Simulation summary

| Formula | Symmetry | Theory | Surface formation energy [J m-2] |
|---|---|---|---|
| monoclinic Sr2Zn2In(101) | C2/c | r²SCAN | 0.7 |